First-principles data

dication [Fe(H2NSO3)(H2O)5]²⁺ in water, octahedral, sextet, ligand bound by 1 sulfuryl O; ligand, in any protonation state: sulfamate
functional: ωB97M-V/SMD//B3LYP-D4 with no outer waters
Wiberg bond order from Fe to the ligand's sulfuryl O: 0.35
lowest Wiberg bond order from Fe to water: 0.24
highest Wiberg bond order from Fe to water: 0.26